Calculated properties

Q: What does r2SCAN+rVV10 give for the tetragonal polymorph of Hf₀.₅Zr₀.₅O₂ (P42/nmc) with 6.25% of its cation sites taken by Ba and 6.25% by W (fully relaxed, single Hf₁₄Zr₁₄Ba₂W₂O₆₄ SQS) (remark: the tetragonal cell is distorted, and is tetragonal only on average)?
A: The ECN(Ba) is 7.9, the average length of bonds to Ba is 2.562 Å, the ECN(Hf) is 6.4, the average length of bonds to Hf is 2.125 Å, the ECN(Zr) is 6.7 and the average length of bonds to Zr is 2.159 Å.

Task: estimate the r2SCAN+rVV10 result for tetragonal (P42/nmc) Hf0.5Zr0.5O2 with Na on 6.25% of the cation sites and compensating vacancies on 4.69% of the O sites (stress-free, one quasi-random Hf15Zr15Na2O61 cell) (remark: the tetragonal cell is distorted, and is tetragonal only on average).
Answer: mean Bader net atomic charge on sodium 0.89 e, mean Bader net atomic charge on hafnium 2.73 e, mean Bader net atomic charge on zirconium 2.69 e and mean Bader net atomic charge on oxygen -1.36 e

Q: What does CCSD(T)//ωB97X-D3(BJ) give for the SiH₃⁺ + MoF₅ + 2e⁻ fragmentation channel of gas-phase Mo(SiH₃)F₅ under electron impact (remark: not checked against measurements; some of this molecule's thresholds have a large triples correction)?
A: The thermodynamic threshold (T = 0 K) is 9.10 eV.

Q: What does PBE0-D3(BJ)//ωB97X-D3(BJ) give for the gas-phase oxidative addition Ir(acac)(cod) + SiH2Cl2 → IrH(SiHCl2)(acac)(cod) (acac: acetylacetonate, cod: 1,5-cyclooctadiene) (remark: the same calculation in ωB97M-V missed its lab check on activation energies)?
A: The ΔH‡ (298 K, singlet path, vs. separated reactants) is -2.3 kJ mol⁻¹.

Q: What does PBEsol give for the band of the bend of OH bonded to Hf and Si (mixed with the bend of OH bonded to Si; one mode per cell) at the reacting site after the step Hf-O-H* + AlMe3 → Hf-O-AlMe2* + CH4 (earlier: HfCl4 binds at O-H and loses Cl as HCl, then H2O replaces the grafted group's Cl with OH, releasing HCl (three times)) on SiO₂(101) (α-cristobalite, 4.9 single silanols/nm²) (lateral cell size 1.6 nm²) (remark: not checked against measurements; the product may have lower forms; rough, from few k-points)?
A: The total in-plane IR intensity per cell (both components added) is 190 km/mol.

Q: What does rev-vdW-DF2 give for dissociation of adsorbed MoO₂Br₂ into MoO₂Br* and Br* on Si-terminated MoSi₂(112) (tetragonal phase) bearing 6.5 CH₃ per nm² (simulation cell of 1.24 nm² in the surface plane) (remark: this method missed its lab check on clean surfaces' barriers; the surface itself rearranges; the layer rearranges into a higher form than its reference, and a lower one may exist; it may split as it lands; the layer has a lower arrangement that the search missed; the saddle has no imaginary mode on a rigid slab; may include a further rebuilding of the surface)?
A: The ETS − EIS, with the adsorbed reactant as initial state is 0.44 eV.

Q: What does LAK on r2SCAN geometries give for an In atom (bonded to 5 O; 3.36 Å from the defect) at an O vacancy (charge +2; the missing O was bonded to 2 Ga and 2 Zn; nearest metals Ga at 1.7 Å, Zn at 2.1 Å, Ga at 2.5 Å, Zn at 2.7 Å and Ga at 3.1 Å) in amorphous InGaZnO4 of low density (4.75 g/cm³) (remark: such values missed their lab check, which had only other elements; a learned potential made the glass; includes a lasting rearrangement of the glass)?
A: The C_Q (e²qQ/h) of ¹¹⁵In is -411 MHz.

Q: What does TASK on r2SCAN+rVV10 geometries give for 2H-WS2 (P63/mmc) with Cl on 2.08% of the S sites (7.7×10²⁰ cm⁻³) (bulk layered crystal, periodic array of neutral dopants, at the undoped r2SCAN+rVV10 lattice, site symmetry 3m, no spin-orbit coupling) (remark: not checked against measurements; another form is close in energy, and other methods may prefer it; its carriers are neither clearly free nor bound)?
A: The spin magnetic moment per dopant atom is 0.75 Bohr magnetons, the atom-resolved magnetic moment M(Cl) is 0.03 Bohr magnetons and the magnetic moment on the atoms neighboring Cl is 0.53 Bohr magnetons.